Simulation summary

cubic RhZn₇ (#225) by PET-OMat-S (machine-learned potential) → polycrystalline longitudinal sound velocity 4.343 km s⁻¹, transverse wave speed cT in a polycrystalline solid 2.067 km s⁻¹, Debye temperature from elastic constants 284.6 K
monoclinic BaSn₂Te₄Tl₂ (#12), under uniaxial strain of +3% in the [010] direction, other dimensions fixed by DFT (r2SCAN) (remark: without LO-TO splitting) → highest optical phonon frequency at Γ 148 cm-1